Computed values

1. α-cristobalite SiO2(101) surface with 4.9 single silanol groups/nm², reaction O-Mg(C5H5)* + H2O2 → O-Mg(OOH)* + CpH (co-reactant's ligand exchange; following O-H* + MgCp2 → O-Mg(C5H5)* + CpH; the grafted Mg is bonded to one O and one OH of the surface), calculated in a cell of 1.63 square nanometers: transition-state theory on RPBE//r2SCAN+rVV10 (remark: r2SCAN+rVV10 missed its lab check on barriers; a lower path may exist) log10 of the barrier-crossing rate in s⁻¹ per vacant site from the gas phase at 200 °C and 1 Torr 1.9, log10 of the barrier-crossing rate in s⁻¹ per vacant site from the gas phase at 300 °C and 1 Torr 1.9, log10 of the barrier-crossing rate in s⁻¹ per vacant site from the gas phase at 400 °C and 1 Torr 1.9, log10(k/s⁻¹) from the adsorbed state at 100 °C 11.3, log10(k/s⁻¹) from the adsorbed state at 200 °C 11.6